DFT results

Ga2Al5As2Sb5 (space group R3m) was studied in Hartree-Fock (remark: without LO-TO splitting), where its highest-frequency Γ mode without LO–TO splitting equals 384 1/cm.
Within PBEsol, Al2B3N4As (space group #44) is found to have a volume of 9 Å^3/atom.
W2MoS3Se3 (space group Cm) was studied in rVV10, where its directional harmonic mean hole mass ⟨1/mh*⟩⁻¹ equals 0.798 m0.
Within PBEsol, chalcopyrite BeGeN2 is found to have a static dielectric constant ε0 of 10.
Within PBEsol, Ti3V3Mo2WCo3 (space group #44) is found to have a volume of 13 Å^3/atom.
Within HSE06, CeCoGe3 (space group #107) (+0.5% uniaxial strain along [100]) is found to have a computed energy gap of 0.0 eV. In the lab, unstrained CeCoGe3 (BaNiSn3 type, I4mm) shows a band gap of 0 eV (a metal, no gap).
Within HSE06, Zr4NiGe (space group I422) (remark: doubtful: it includes the strain energy of another functional's geometry) is found to have a formation enthalpy of -0.5 eV per atom.
Sc2Ti3N4 (space group #164) was studied in BEEF-vdW (remark: doubtful), where its DOS near EF (about ±0.2 eV) equals 0.443 states/eV per atom.
YScO3 (space group R32) was studied in HSE06, where its computed energy gap equals 6.2 eV. Experimentally, YScO3 (amorphous) has a band gap of 6.0 eV (film).
BaSrCaFeO6 (space group #216) was studied in r2SCAN, where its lowest ω_opt(Γ) (< 0 if imaginary) equals -31.95 1/cm.
Within HSE06, LaScCu2 (space group #123) (remark: without LO-TO splitting) is found to have a highest-frequency Γ mode without LO–TO splitting of 188 1/cm.
Within HSE06, Mg3Sc2Ru (space group #123) is found to have a volume of 21 Å^3/atom.
beta-Ta2H was studied in RPA@r2SCAN, where its formation enthalpy equals -0.1 eV per atom. As measured, Ta2H (phase not stated) has a formation enthalpy of -32.6 kJ/mol (single crystal, 298 K).
CaO (space group P63/mmc) (-0.75% biaxial strain in the (0001) plane) was studied in r2SCAN, where its lowest ω_opt(Γ) (< 0 if imaginary) equals 187.8 1/cm, its mean high-frequency relative permittivity equals 3.599, its orientationally averaged refractive index in the long-wavelength limit equals 1.897 and its birefringence (ne − no) equals 0.042. Experimentally, unstrained CaO (Fm-3m) has an electronic permittivity of 3.28 (square of refractive index) and a refractive index of 1.837 (single crystal, at 589 nm, 298 K).
Within vdW-DF-cx, Zr2CO (space group P4mm) (on the lattice of Zr2CN) is found to have a DOS near EF (about ±0.4 eV) of 0.320 states/eV per atom.
NbMo2Se2Te4 (space group P3m1) (-4.5% biaxial strain in the (0001) plane) was studied in HSE06, where its DOS near EF (about ±0.2 eV) equals 0.349 states/eV per atom.